CuZnTe2 [I-42d], (103) surface by r²SCAN+rVV10 → E_vac − EF 5.22 eV